{"formula": "a-SiO₂ (4.1 OH/nm²)", "case": "reaction O-H* + Ru(acac)2(CO)2 → O-Ru(acac)(CO)2* + Hacac (Ru(acac)2(CO)2 = bis(acetylacetonato)dicarbonylruthenium) at a full inhibitor layer of bis(dimethylamino)dimethylsilane (bound by SiMe2(NMe2)2 + H* → SiC4H12N* + C2H7N; 2.1 per nm²), surface cell area 1.45 nm², p = 10 Pa", "xc": "transition-state theory on rev-vdW-DF2//r2SCAN+rVV10", "remark": "not checked against measurements; one patch of a glass that a learned potential made; the slab has a lower form; with estimated vibrations", "−kB d ln k_des/d(1/T) of the gaseous product at 250 °C [eV]": 0.85, "log10 k in s⁻¹ for the product desorption step at 250 °C": 10.7}
{"formula": "a-HfO₂ with 6.7 F/nm²", "case": "reaction F* + HfCp(NMe2)3 → NMe2* + Hf(C5H5)F(NMe2)2 (HfCp(NMe2)3 = (cyclopentadienyl)tris(dimethylamido)hafnium), surface cell area 1.19 nm², p = 10 Pa", "xc": "transition-state theory on optB88-vdW//r2SCAN+rVV10", "remark": "not checked against measurements; one patch of a glass that a learned potential made; the slab has a lower form", "−kB d ln k_des/d(1/T) of the gaseous product at 250 °C [eV]": 1.41, "log10 k in s⁻¹ for the product desorption step at 250 °C": 6.7}